B substituting for Si at the Σ3 (112)[1-10] symmetric tilt boundary in fluorite CoSi2, most open Si substitutional site, solute coverage 1/1.04 nm⁻² by r2SCAN meta-GGA (remark: not checked against measurements) → impurity segregation energy with respect to a substitutional lattice site in bulk CoSi2 (negative if bound) -0.45 eV
substitutional B on the Si site at the Si-terminated CoSi2(111)/Ta-terminated WC-type TaN(0001) coincidence interface, solute replacing Si, d = 2.6 Å from the interface plane, solute density 1/0.86 nm⁻², coincidence cell 7:12, twist 10.9°, ε(TaN) = -2.2%, -2.2% by r2SCAN meta-GGA (remark: not checked against measurements; an idealized interface, with no sites tried inside the TaN) → impurity segregation energy with respect to a substitutional lattice site in bulk CoSi2 (negative if bound) -1.13 eV
S substituting for Si at the coincidence interface of Si-terminated CoSi2(111) with Ti(0001), substituting on the most compressed Si site, one solute atom per 0.86 nm², matched at 7:12 surface cells, rotated by 10.9°, Ti strained by -2.2% and -2.2% by r2SCAN meta-GGA (remark: not checked against measurements; an idealized interface, with no sites tried inside the Ti; the partner has distorted; the host has moments that may be an artifact; the interface was relaxed in a higher electronic state) → impurity segregation energy with respect to a substitutional lattice site in bulk CoSi2 (negative if bound) -0.50 eV
Al substituting for Si at the coincidence interface of Si-terminated CoSi2(111) with Si-terminated 3C-SiC(111), substituting on the most open Si site, one solute atom per 1.10 nm², matched at 9:13 surface cells, rotated by 13.9°, SiC strained by 1.5% and 1.5% by r2SCAN meta-GGA (remark: not checked against measurements; an idealized interface, with no sites tried inside the SiC) → impurity segregation energy with respect to a substitutional lattice site in bulk CoSi2 (negative if bound) 0.57 eV